Calculations on shear displacement by [001] across the (110) plane in AlRh (space group Pm3̄m) (in-plane biaxial strain of −2% (negative = compressive)) with RPBE on r2SCAN geometries (remark: not checked against measurements) yield a unstable stacking fault energy (relaxed only along the normal) of 1291 mJ/m².
With TASK on r2SCAN geometries, we obtain for GaAs (F-43m) with Mg on 3.7% of the Ga sites (8.1×10²⁰ cm⁻³) (periodic array of neutral dopants, at the undoped r2SCAN lattice, no spin-orbit coupling) (remark: not checked against measurements) a Fermi level below the valence band edge (undoped host with as many holes in rigid bands) of 0.263 eV and a density of states at the Fermi level (undoped host with as many holes in rigid bands) of 4.9e+21 per eV per cm³.
Calculations on the reaction Ge-H* + SiHCl3 → Ge-Cl* + SiH2Cl2 on H-terminated Si₀.₅Ge₀.₅(100)-(2×1) (one H per dimer atom) (1.22 nm² of surface per supercell) with r2SCAN+rVV10 (remark: not checked against measurements; one random arrangement of the alloy) yield a reaction energy (from the separated reactants to the adsorbed products) of -0.06 eV, a reaction energy (from the separated reactants to the separated products) of 0.18 eV and a desorption energy of the gaseous product of 0.24 eV.
Calculations on the recoil ejection of H from the surface of initially bare Ru(0001), then modified (added H: 1.3 per nm²) (kick along the outward normal to the H atom, which has 3 H-Ru bonds to the surface and is outermost, 0.76 nm² cell at 0 K) with r2SCAN molecular dynamics (remark: this method missed its lab check on differences between elements' cohesive energies; from the kinematics of one elastic head-on hit from behind, so not a sputtering threshold) yield a minimum He ion energy to give the threshold recoil of 4.65 eV, a minimum Ne ion energy to give the threshold recoil of 16.5 eV, a minimum Ar ion energy to give the threshold recoil of 31.1 eV, a minimum Kr ion energy to give the threshold recoil of 63.6 eV, a minimum Xe ion energy to give the threshold recoil of 98.8 eV and a minimum electron energy to give the threshold recoil of 1.37 keV.
Calculations on an I atom (bonded to Al of the surface) of reacted SiI4 (split into I3Si (on Al and O) and I (on Al)) on pristine (0001) facet of α-phase Al₂O₃ (adsorption density 0.73 nm⁻²) with PBEsol ΔSCF on r2SCAN+rVV10 geometries (remark: its lab check passed, but had no case like this; other products may be lower) yield a core-level I 3d5/2 binding energy (from the vacuum level of the adsorbate-free surface, calibrated to one measured line) of 624.85 eV.
With scalar-relativistic MP2, we obtain for an isolated pair of neutral Kr and Sr atoms (lowest electronic state found, classical scattering by the repulsive part of the potential, by centre-of-mass energy) (remark: not checked against measurements; less sure, as one determinant describes the pair poorly) a momentum-transfer cross section (at 100 eV) of 5.34 Å², a momentum-transfer cross section (at 300 eV) of 3.08 Å², a momentum-transfer cross section (at 1000 eV) of 1.55 Å² and a momentum-transfer cross section (at 3000 eV) of 0.813 Å².
Calculations on CH-covered Si-terminated NiSi₂(111) (slab area 1.15 × 10⁻¹⁴ cm² per cell) with optB88-vdW//rev-vdW-DF2 (remark: not checked against measurements) yield a mean formation energy per adsorbate (0.9 per nm², against CH4(g) and H2(g)) of 1.80 eV.
Calculations on the reaction O-H* + AlMe2(OiPr) → O-AlMe(OiPr)* + CH4 (AlMe2(OiPr) = isopropoxodimethylaluminium) on methylated amorphous SiO2 (a model of SiOCH), with 2.8 Si-CH3 and 1.4 OH per nm² (1.45 nm² cell) with optB88-vdW//r2SCAN+rVV10 (remark: r2SCAN+rVV10 missed its lab check on barriers; one patch of a glass that a learned potential made; the slab may have a lower form) yield an activation barrier (from the adsorbed state) of 0.53 eV and a transition-state energy (relative to the separated reactants) of -0.87 eV.